Calculated properties

Compound	Space group	System	Functional	Volume [Å³ per atom]
InAlN2	P3m1	+0.75% uniaxial strain along [1-100]	PET-OMat-S (machine-learned potential)	13